{"formula": "Hf2S5Se3Sn2", "sg": "No. 8", "xc": "PBE", "remark": "doubtful: it includes the strain energy of another functional's geometry", "excess enthalpy over a mechanical mixture of Cm Sn4Se3S5 and Cm Hf4Se3S5 [meV per atom]": 40.17}
{"formula": "Se4SnV", "sg": "No. 10", "case": "neutral antisite Sn on the vanadium sublattice (Sn_V), 24 atoms per supercell, pure elements as reference", "xc": "SevenNet-0 (machine-learned potential)", "remark": "doubtful: it includes the strain energy of another functional's geometry", "energy of formation [eV]": 1.36}
{"formula": "BiGa2Se4", "sg": "No. 126", "case": "neutral missing Ga atom (v_Ga) (site 1 of 2), supercell size: 28 atoms", "xc": "r2SCAN", "remark": "doubtful: the moment doesn't fit the electron count, so bands are partly filled on this k-mesh", "total magnetic moment per cell [μ_B]": 0.882, "largest local spin magnetic moment μ_spin [μ_B]": 0.069}
{"formula": "CsCdF3", "sg": "R-3m", "case": "Ca substituting for Cs, under +3% of biaxial strain in the (111) plane (on the ordered crystal's own axes), 1 in 8", "xc": "PBE", "remark": "doubtful: the moment doesn't fit the electron count, so bands are partly filled on this k-mesh", "total magnetic moment per cell [μ_B]": 0.614, "largest local spin magnetic moment μ_spin [μ_B]": 0.029}
{"formula": "NbSe2Te2W", "sg": "No. 156", "case": "vanadium substituting for W, site fraction 1/4", "xc": "optB88-vdW", "remark": "doubtful: it includes the strain energy of another functional's geometry", "energy of substitution [eV]": -0.63}
{"formula": "Co", "case": "(0001) film, about 14 Å thick, with Fe for the outermost Co", "xc": "PBEsol", "calculated bandgap energy [eV]": 0.00}
{"formula": "GeSeSnTe", "sg": "No. 6", "case": "2D slab, 2 layers thick", "xc": "r²SCAN+rVV10", "remark": "doubtful", "E_vac − E_VBM [eV]": 4.16}
{"formula": "baddeleyite (zirconia)", "case": "(010) slab, d_slab = 10.5 Å", "xc": "HSE06@PBE", "electron affinity χ [eV]": 1.32, "experimental value": "ZrO2 (phase not stated): electron affinity 2.5 eV"}
{"formula": "NiSi2", "sg": "P-3m1", "case": "(11-20) surface, 4.3 Å film", "xc": "PBE", "remark": "doubtful", "DOS near EF (about ±0.2 eV) [states/eV per atom]": 0.393}
{"formula": "BaCdPF", "sg": "P4/nmm", "case": "(100) surface, 8.6 Å film", "xc": "SevenNet-l3i5 (machine-learned potential)", "surface energy [J m-2]": 0.48}
{"formula": "As3Ga4P", "sg": "No. 8", "xc": "PBE", "a-axis lattice constant [Å]": 13.33, "b-axis lattice constant [Å]": 4.023, "c-axis lattice parameter [Å]": 6.960, "conventional unit-cell parameter β [degrees]": 100.1}
{"formula": "SiGe2N4", "sg": "P21/m", "case": "neutral Ge vacancy (site 2 of 2), 28-atom cell, from the pure elements", "xc": "PBE", "remark": "doubtful: it includes the strain energy of another functional's geometry", "energy of formation [eV]": 8.82}
{"formula": "α-calcium fluoride", "case": "neutral Ca self-interstitial (Ca_i), F-rich environment, 24 atoms per supercell", "xc": "r²SCAN+rVV10", "remark": "doubtful: it includes the strain energy of another functional's geometry", "energy of formation [eV]": 18.43}
{"formula": "Li3Bi", "case": "(0001) film, about 8 Å thick", "xc": "HSE03", "calculated bandgap energy [eV]": 1.28}
{"formula": "Al2AsGaP2", "sg": "No. 44", "case": "(010) slab, d_slab = 3.9 Å", "xc": "PBE0@PBE", "electron affinity χ [eV]": 3.09}
{"formula": "As3GaIn3P", "sg": "No. 160", "case": "neutral antisite In on the P sublattice (In_P), 32 atoms per supercell, pure elements as reference", "xc": "PBE", "energy of formation [eV]": 1.59}
{"formula": "hexagonal cadmium sulfide", "xc": "PBEsol", "a-axis lattice constant [Å]": 4.133, "c-axis lattice parameter [Å]": 6.725, "experimental value": "a = 4.137, c = 6.717 Å (wurtzite)"}
{"formula": "CeO6Th2", "sg": "No. 71", "case": "(001) slab, d_slab = 11.7 Å", "xc": "PBEsol", "E_vac − E_VBM [eV]": 4.53}
{"formula": "In4SSe3", "sg": "No. 156", "xc": "PBE+D3(BJ)", "a-axis lattice constant [Å]": 3.995, "c-axis lattice parameter [Å]": 16.62}
{"formula": "B11 AgTi", "case": "(110) slab, d_slab = 8.1 Å", "xc": "PBEsol", "workfunction [eV]": 4.05}
{"formula": "O6ReW", "sg": "No. 123", "case": "vanadium substituting for Re, site fraction 1/4", "xc": "PBEsol", "a-axis lattice constant [Å]": 5.358, "c-axis lattice parameter [Å]": 3.770, "doped-site bond distance d_avg, averaged over the 6 nearest neighbours [Å]": 1.889, "relative change in volume per atom [%]": -0.410}
{"formula": "SnSi3C4", "sg": "P3m1", "case": "N substituting for C (site 3 of 4), 25% N", "xc": "PBEsol", "a-axis lattice constant [Å]": 3.228, "c-axis lattice parameter [Å]": 10.27, "doped-site bond distance d_avg, averaged over the 4 nearest neighbours [Å]": 1.903, "relative change in volume per atom [%]": -0.970}
{"formula": "CuInSSe", "sg": "No. 160", "case": "(11-20) slab, d_slab = 6.0 Å", "xc": "PET-OMAD-S (machine-learned potential)", "surface energy [J m-2]": 0.37}
{"formula": "Al2As3Ga2P", "sg": "No. 42", "xc": "PBE", "heat of formation [eV atom⁻¹]": -0.44}